Calculated properties

r²SCAN+rVV10 run on PtIr2(NH3)10Cl10 (C2/m) finished: electron effective mass along [010] = 0.25 mₑ, electron effective mass along a = 1.3 mₑ
r²SCAN+rVV10 run on Cs2RbK2CuSb2 (R-3m) finished: electron effective mass in the ab plane = 0.28 mₑ, electron effective mass along [001] = 0.20 mₑ
r²SCAN+rVV10 run on C18H18N8NiO2 (P-1) finished: electron effective mass in a direction tilted 2 degrees from the c axis = 4.9 mₑ, electron effective mass along an axis tilted 7 degrees from [1−10] = 17 mₑ, conduction-band effective mass 20° off the bc-plane normal = 28 mₑ
r²SCAN+rVV10 run on InNF (C2/m) finished: electron effective mass along a = 0.40 mₑ, electron effective mass along [010] = 0.45 mₑ, effective mass of electrons along the ab-plane normal = 3.6 mₑ
r²SCAN+rVV10 run on Cs2SnP2Se6 (P21/c) finished: electron effective mass in a direction tilted 17 degrees from the c axis = 0.97 mₑ, electron effective mass along [010] = 1.3 mₑ, conduction-band effective mass 17° off the bc-plane normal = 4.0 mₑ
r²SCAN+rVV10 run on AgI4 (P1) finished: electron effective mass along an axis tilted 23 degrees from [11−1] = 0.26 mₑ, electron effective mass along an axis tilted 22 degrees from [111] = 3.9 mₑ, electron effective mass along an axis tilted 3 degrees from [1−10] = 6.0 mₑ
DFT (r2SCAN) run on Ag4CuF6 (P4/mnc) finished: electron effective mass in the ab plane = 0.51 mₑ, electron effective mass along [001] = 0.68 mₑ
r²SCAN+U run on Tl2MoF6 (P-3m1) finished: electron effective mass in the ab plane = 17 mₑ, electron effective mass along [001] = 5.6 mₑ
DFT (r2SCAN) run on Li2Si2O5 (Ccc2) finished: electron effective mass along [001] = 0.54 mₑ, electron effective mass along a = 0.57 mₑ, electron effective mass along [010] = 0.58 mₑ
r²SCAN+rVV10 run on C18H18Cu3N18Na2O6 (P-1) finished: electron effective mass in a direction tilted 4 degrees from the c axis = 13 mₑ
DFT (r2SCAN) run on Ag2HgCdF8 (F222) finished: electron effective mass along a = 5.0 mₑ, electron effective mass along [001] = 7.1 mₑ, electron effective mass along [010] = 20 mₑ
DFT (r2SCAN) run on K3Mg2F7 (I4/mmm) finished: electron effective mass in the ab plane = 0.57 mₑ, electron effective mass along [001] = 0.79 mₑ
r²SCAN+rVV10 run on Rb2Li2ThS4 (C2/m) finished: electron effective mass along [010] = 0.67 mₑ, electron effective mass along [001] = 0.67 mₑ, effective electron mass along a* = 21 mₑ
DFT (r2SCAN) run on Ca3Pm2UN6 (C2/m) finished: electron effective mass at 7° from the normal to the ab plane = 2.6 mₑ, electron effective mass along [010] = 3.1 mₑ, electron mass 7° off the a-axis = 4.6 mₑ
r²SCAN+rVV10 run on alpha-vanadium pentoxide (Pmmn) finished: electron effective mass along a = 1.7 mₑ, electron effective mass along [010] = 3.7 mₑ, electron effective mass along [001] = 5.7 mₑ
r²SCAN+rVV10 run on C4H4N2NiO10V4 (Cmcm) finished: electron effective mass along [010] = 2.3 mₑ, electron effective mass along [001] = 4.3 mₑ
r²SCAN+rVV10 run on AsI3 (arsenic triiodide) (R-3) finished: electron effective mass in the ab plane = 1.1 mₑ, electron effective mass along [001] = 1.3 mₑ
DFT (r2SCAN) run on BaSr(CN2)Br2 (Cm) finished: electron effective mass along [010] = 0.38 mₑ, electron effective mass along an axis tilted 23 degrees from [101] = 0.45 mₑ, electron effective mass along an axis tilted 7 degrees from [10−1] = 0.59 mₑ
r²SCAN+rVV10 run on K3Ag3As2 (R-3m) finished: electron effective mass in the ab plane = 0.20 mₑ, electron effective mass along [001] = 2.2 mₑ
DFT (r2SCAN) run on Sr5Cu2O8 (I4/mmm) finished: electron effective mass in the ab plane = 0.56 mₑ, electron effective mass along [001] = 3.8 mₑ
r²SCAN+rVV10 run on ZnGeSe2 (P3m1) finished: electron effective mass in the ab plane = 0.19 mₑ, electron effective mass along [001] = 4.2 mₑ
r²SCAN+rVV10 run on Na2Ca3PaSe6 (C2/m) finished: electron effective mass along [010] = 3.2 mₑ, electron effective mass along an axis tilted 7 degrees from [101] = 4.3 mₑ, electron effective mass along an axis tilted 7 degrees from [10−1] = 7.7 mₑ
r²SCAN+U+rVV10 run on CoU2F10·8H2O (P21/c) finished: electron effective mass along [001] = 6.3 mₑ
r²SCAN+rVV10 run on Cs2TaCl4F2 (C2/m) finished: electron effective mass along [010] = 11 mₑ, electron effective mass along a = 13 mₑ
DFT (r2SCAN) run on SrPt(BO3)2 (R-3) finished: electron effective mass in the ab plane = 2.3 mₑ, electron effective mass along [001] = 3.8 mₑ
r²SCAN+rVV10 run on C10H12N2O8S2 (P-1) finished: electron effective mass along [001] = 2.3 mₑ, effective electron mass at 13° to the b* axis = 28 mₑ
DFT (r2SCAN) run on LiPrTiO4 (P4/nmm) finished: electron effective mass in the ab plane = 0.61 mₑ
DFT (r2SCAN) run on Tl2AlPu3O12 (C2/m) finished: electron effective mass along an axis tilted 24 degrees from [101] = 3.9 mₑ, electron effective mass along [010] = 5.5 mₑ, electron effective mass along an axis tilted 7 degrees from [10−1] = 8.8 mₑ
r²SCAN+rVV10 run on C24H28Co2 (P-1) finished: electron effective mass along an axis tilted 15 degrees from [10−1] = 6.3 mₑ, conduction-band effective mass at 14° to the b direction = 8.8 mₑ, electron effective mass along an axis tilted 16 degrees from [1−11] = 48 mₑ
DFT (r2SCAN) run on BiMgIn2O6 (R3) finished: electron effective mass in the ab plane = 0.64 mₑ, electron effective mass along [001] = 0.51 mₑ
DFT (r2SCAN) run on BaPbCu2F8 (I422) finished: electron effective mass in the ab plane = 32 mₑ
r²SCAN+rVV10 run on Cs3Ca2MgCl9 (P-3m1) finished: electron effective mass in the ab plane = 0.91 mₑ, electron effective mass along [001] = 0.93 mₑ